Mg2La2Sb2N (I4/mmm, No. 139), neutral point defect La_i, supercell size: 35 atoms, reference: pure elements / MS0 (remark: doubtful: it includes the strain energy of another functional's geometry) / defect formation energy: 3.11 eV
Na2NiVF7 (Imma, No. 74), neutral point defect v_F (next to 1 V), cell size N_atoms = 44 / r2SCAN+rVV10 (remark: not the ground state) / calculated largest E_g near the Fermi energy: 1.053 eV / calculated ε(lowest unoccupied) − ε(highest occupied): 0.000 eV
Cd5Zn2Se3Te4 (P1, No. 1), point defect Mg_Cd (site 5 of 5), 1 out of 10 / r2SCAN+SOC (remark: doubtful: it includes the strain energy of another functional's geometry) / substitution energy: -1.18 eV
zinc thioindate, point defect Hg_In (4-fold site) in a sheet, 1 out of 8 / r2SCAN (remark: doubtful: the moment doesn't fit the electron count, so bands are partly filled on this k-mesh) / net spin magnetization integrated over the cell: 0.556 μ_B / maximum spin magnetic moment on a single atom: 0.094 μ_B
(1 0 0)-oriented Na3Tl2Br5 surface (C2/m, No. 12), film 18.9 angstroms in thickness / PBEsol / E_surf: 0.22 J m-2
ZrSn3S6Se2 (P3m1, No. 156), point defect Te_Se (next to 3 Zr), 1 out of 6 / HSE06+D3(BJ) / calculated largest E_g near the Fermi energy: 0.659 eV / calculated ε(lowest unoccupied) − ε(highest occupied): 0.659 eV
SnSi7C2Ge6 (Imm2, No. 44), neutral point defect Sn_Si (next to 4 Ge), cell size N_atoms = 32 / GFN1-xTB (tight binding) / D(E) averaged from about 0.4 eV below to about 0.4 eV above E_F: 0.276 states/eV per atom
Nb2WMoSe8 (P3m1, No. 156) / r2SCAN+rVV10 / D(E) averaged from about 0.4 eV below to about 0.4 eV above E_F: 0.379 states/eV per atom
(10-10)-oriented D019 Fe3Ga surface, film 4.4 angstroms in thickness / PBEsol+SOC / D(E) averaged from about 0.2 eV below to about 0.2 eV above E_F: 0.899 states/eV per atom / maximum spin magnetic moment on a single atom: 2.351 μ_B / largest magnitude of the atomic orbital moment μ_L: 0.063 μ_B
vanadium(IV) selenide, neutral point defect v_V in a sheet, cell size N_atoms = 36 / PBEsol+DMFT / largest screened d-shell local moment in the paramagnetic phase: 0.661 μ_B / instantaneous d-shell moment (maximum over sites): 1.895 μ_B
KSnH (P2_1/m, No. 11) / HSE06 / formation enthalpy: -0.21 eV/atom
Cu2CdSiSe4 (I-42m, No. 121), point defect S_Se, 1 out of 16 / HSE06 / calculated largest E_g near the Fermi energy: 1.568 eV / calculated ε(lowest unoccupied) − ε(highest occupied): 1.568 eV
Mn3FeBC3 (Pm) / r2SCAN (remark: doubtful: the cell and its end members may not have kept one structure) / mixing energy relative to Mn3FeB4 and Mn3FeC4 in the Pm structure: -38.02 meV per atom
MgInBi (F-43m, No. 216), neutral point defect In_Mg, supercell size: 24 atoms, reference: pure elements / MACE-MPA-0+D3(BJ) (machine-learned potential) / defect formation energy: 0.49 eV
ZrIrP (P31m), Fe substituting for Ir, 1 in 9 / HSE06 / D(E) averaged from about 0.4 eV below to about 0.4 eV above E_F: 0.323 states/eV per atom / electron spin polarization in an energy window around E_F: 1.96 % / net spin magnetization integrated over the cell: 3.702 μ_B / maximum spin magnetic moment on a single atom: 2.788 μ_B
Ta2WAl (P4/mmm, No. 123), neutral point defect Ta_W, cell size N_atoms = 32 / PBEsol / D(E) averaged from about 0.4 eV below to about 0.4 eV above E_F: 0.588 states/eV per atom
Ta4AlGe (I422) / PBEsol / calculated bandgap: 0.00 eV
(0 1 0)-oriented Zr2Ti3Ge4 surface (P2_1/c, No. 14), film 13.8 angstroms in thickness / r2SCAN / D(E) averaged from about 0.2 eV below to about 0.2 eV above E_F: 0.693 states/eV per atom
Ni6Cu5Al (Immm, No. 71) / SevenNet-0 (machine-learned potential) / volume per atom: 11.4 Å³ per atom
(0 1 0)-oriented BiAs3Se6 surface (P2_1/m, No. 11), film 5.7 angstroms in thickness / HSE06 / calculated lowest direct band-gap energy E_dir: 1.037 eV
TaNb2Mo3 (Cmmm) / PBEsol (remark: without LO-TO splitting) / ω_max(Γ): 245 1/cm
2H-WTe2 (P63/mmc), Ge substituting for Te, 1 in 16 / LDA (remark: doubtful: it includes the strain energy of another functional's geometry) / substitution energy: 1.69 eV
(1 0 0)-oriented Y2Rh2Au surface (P4/mbm, No. 127), film 10.7 angstroms in thickness / TM / electron work function: 3.26 eV
BaMg2MnSe4 (P21/m) / PBEsol / length of lattice vector a: 4.086 Å / b: 13.63 Å / length of lattice vector c: 7.146 Å